Calculations on Ir_Ti in tetragonal strontium titanium trioxide (charge +1, spin 1, about C1 symmetry, nucleus: O with 1 Ti at 1.94 Å, 1 Ir at 1.98 Å and 2 Sr at 2.68 to 2.69 Å, 1.98 Å from the atom with the most spin) with HSE06 hybrid DFT (remark: some of the distortion may be the host's own) yield a principal ¹⁷O hyperfine value (smallest in size) of 2.70 MHz, a principal ¹⁷O hyperfine value (middle in size) of 3.53 MHz, a principal ¹⁷O hyperfine value (largest in size) of -8.91 MHz and a core-polarization part of the isotropic ¹⁷O hyperfine coupling of 2.60 MHz.
Calculations on Bi_Sn in rutile tin(IV) oxide (charge 0, spin 1/2, about D2h symmetry, nucleus: O with 2 Sn at 2.04 Å and 1 Bi at 2.16 Å, 2.16 Å from the atom with the most spin, mean of 2 alike) with HSE06 hybrid DFT yield a principal ¹⁷O hyperfine value (smallest in size) of -69.4 MHz, a principal ¹⁷O hyperfine value (middle in size) of -70.3 MHz, a principal ¹⁷O hyperfine value (largest in size) of -115 MHz and a core-polarization part of the isotropic ¹⁷O hyperfine coupling of 11.2 MHz.
With HSE06 hybrid DFT, we obtain for C on O's site next to Ca on Ga's site in β-Ga2O3 (C2/m) (charge 0, spin 1/2, on the O site with 3 Ga at a mean 1.91 Å and the Ga site with 6 O at a mean 2.00 Å, about C1 symmetry, nucleus: O with 3 Ga at 1.84 to 1.91 Å, 2.93 Å from the atom with the most spin) a principal ¹⁷O hyperfine value (smallest in size) of -16.0 MHz, a principal ¹⁷O hyperfine value (middle in size) of -16.2 MHz, a principal ¹⁷O hyperfine value (largest in size) of -29.2 MHz and a core-polarization part of the isotropic ¹⁷O hyperfine coupling of 3.06 MHz.
Calculations on the (Si_Hf–Si_Hf) defect complex in m-hafnium(IV) oxide (charge +1, spin 1/2, about C1 symmetry, nucleus: O with 3 Hf at 2.07 to 2.17 Å and 1 O at 2.13 Å, 2.13 Å from the atom with the most spin) with HSE06 hybrid DFT yield a principal ¹⁷O hyperfine value (smallest in size) of -2.16 MHz, a principal ¹⁷O hyperfine value (middle in size) of -2.69 MHz, a principal ¹⁷O hyperfine value (largest in size) of -221 MHz and a core-polarization part of the isotropic ¹⁷O hyperfine coupling of 62.4 MHz.
Calculations on the (Va_O–Va_O) defect complex in rutile germanium(IV) oxide (charge +1, spin 1/2, about C2h symmetry, nucleus: O with 3 Ge at 1.86 to 1.97 Å, 1.97 Å from the atom with the most spin, mean of 4 alike) with HSE06 hybrid DFT yield a principal ¹⁷O hyperfine value (smallest in size) of -44.3 MHz, a principal ¹⁷O hyperfine value (middle in size) of -45.0 MHz, a principal ¹⁷O hyperfine value (largest in size) of -66.2 MHz and a core-polarization part of the isotropic ¹⁷O hyperfine coupling of 4.93 MHz.
Calculations on Ge on Y's site next to interstitial O in cubic Y2O3 (Ia-3) (charge +2, spin 1/2, on the Y site with 6 O at a mean 2.28 Å, about C1 symmetry, nucleus: O with 4 Y at 2.23 to 2.34 Å, 2.73 Å from the atom with the most spin) with HSE06 hybrid DFT yield a principal ¹⁷O hyperfine value (smallest in size) of -0.28 MHz, a principal ¹⁷O hyperfine value (middle in size) of -0.35 MHz, a principal ¹⁷O hyperfine value (largest in size) of -32.0 MHz and a core-polarization part of the isotropic ¹⁷O hyperfine coupling of 8.94 MHz.
Calculations on Ag_Al in alpha-aluminum(III) oxide (charge +1, spin 1/2, about C1 symmetry, nucleus: O with 3 Al at 1.91 to 2.06 Å and 1 Ag at 2.00 Å, 2.0 Å from the atom with the most spin) with HSE06 hybrid DFT yield a principal ¹⁷O hyperfine value (smallest in size) of -5.53 MHz, a principal ¹⁷O hyperfine value (middle in size) of -5.59 MHz, a principal ¹⁷O hyperfine value (largest in size) of -26.6 MHz and a core-polarization part of the isotropic ¹⁷O hyperfine coupling of 5.27 MHz.
Calculations on N on O's site next to a vacancy of In in bixbyite In2O3 (Ia-3) (charge +1, spin 1/2, on the In site with 6 O at a mean 2.19 Å, about C1 symmetry, nucleus: O with 1 N at 1.36 Å and 2 In at 2.30 to 2.33 Å, 1.36 Å from the atom with the most spin, mean of 2 alike) with HSE06 hybrid DFT (remark: this charge is never the stable one) yield a principal ¹⁷O hyperfine value (smallest in size) of 6.28 MHz, a principal ¹⁷O hyperfine value (middle in size) of 9.20 MHz, a principal ¹⁷O hyperfine value (largest in size) of -57.1 MHz and a core-polarization part of the isotropic ¹⁷O hyperfine coupling of 15.7 MHz.
Calculations on Pt on Zr's site in monoclinic ZrO2 (P21/c) (charge +1, spin 1/2, about C1 symmetry, nucleus: O with 3 Zr at 2.05 to 2.19 Å, 2.79 Å from the atom with the most spin) with HSE06 hybrid DFT yield a principal ¹⁷O hyperfine value (smallest in size) of -0.02 MHz, a principal ¹⁷O hyperfine value (middle in size) of -0.23 MHz, a principal ¹⁷O hyperfine value (largest in size) of -14.8 MHz and a core-polarization part of the isotropic ¹⁷O hyperfine coupling of 4.00 MHz.
Calculations on the (Mg_Hf–W_Hf) defect complex in ordered Hf0.5Zr0.5O2 (Pc) (polar orthorhombic phase, Hf and Zr in alternate (001) planes, charge -2, spin 1, about C1 symmetry, nucleus: O with 1 W at 2.06 Å, 1 Hf at 2.13 Å and 1 Zr at 2.14 Å, 2.06 Å from the atom with the most spin) with HSE06 hybrid DFT yield a principal ¹⁷O hyperfine value (smallest in size) of 0.79 MHz, a principal ¹⁷O hyperfine value (middle in size) of -0.81 MHz, a principal ¹⁷O hyperfine value (largest in size) of 6.77 MHz and a core-polarization part of the isotropic ¹⁷O hyperfine coupling of 1.71 MHz.
With HSE06 hybrid DFT, we obtain for Ni_La in A-type lanthanum sesquioxide (charge -1, spin 1, about C3v symmetry, nucleus: O with 1 Ni at 2.03 Å and 3 La at 2.41 to 2.48 Å, 2.03 Å from the atom with the most spin, mean of 3 alike) a principal ¹⁷O hyperfine value (smallest in size) of -4.66 MHz, a principal ¹⁷O hyperfine value (middle in size) of -8.17 MHz, a principal ¹⁷O hyperfine value (largest in size) of -13.2 MHz and a core-polarization part of the isotropic ¹⁷O hyperfine coupling of 2.77 MHz.
Calculations on Cr_Ti in rutile (titanium(IV) oxide) (charge 0, spin 1, about C2 symmetry, nucleus: O with 2 Ti at 1.90 to 2.01 Å and 1 Cr at 1.93 Å, 1.93 Å from the atom with the most spin, mean of 2 alike) with HSE06 hybrid DFT yield a principal ¹⁷O hyperfine value (smallest in size) of -1.72 MHz, a principal ¹⁷O hyperfine value (middle in size) of 2.40 MHz, a principal ¹⁷O hyperfine value (largest in size) of 6.37 MHz and a core-polarization part of the isotropic ¹⁷O hyperfine coupling of -0.38 MHz.
With HSE06 hybrid DFT, we obtain for vanadium at the Hf position in hafnium(IV) silicate (HfSiO4) (I4_1/amd) (charge -2, spin 3/2, about C2v symmetry, nucleus: O with 1 Si at 1.60 Å, 1 V at 2.12 Å and 1 Hf at 2.16 Å, 2.12 Å from the atom with the most spin, mean of 2 alike) a principal ¹⁷O hyperfine value (smallest in size) of 3.92 MHz, a principal ¹⁷O hyperfine value (middle in size) of 4.04 MHz, a principal ¹⁷O hyperfine value (largest in size) of 4.51 MHz and a core-polarization part of the isotropic ¹⁷O hyperfine coupling of 0.01 MHz.
Calculations on the (Ag_Zn–Va_Zn) defect complex in wurtzite zinc monoxide (P6_3mc) (charge -2, spin 1/2, about Cs symmetry, nucleus: O with 4 Zn at 1.95 to 1.98 Å, 4.75 Å from the atom with the most spin, mean of 2 alike) with HSE06 hybrid DFT (remark: rough, as it's sensitive to the k-mesh) yield a principal ¹⁷O hyperfine value (smallest in size) of -0.89 MHz, a principal ¹⁷O hyperfine value (middle in size) of -0.94 MHz, a principal ¹⁷O hyperfine value (largest in size) of -5.29 MHz and a core-polarization part of the isotropic ¹⁷O hyperfine coupling of 1.10 MHz.